DFT results

1. cubic Cr<sub>2</sub>AgS<sub>4</sub> (space group Fd-3m), parallel spin configuration: DFT (r2SCAN) maximum spin magnetic moment on a single atom 2.773 Bohr magnetons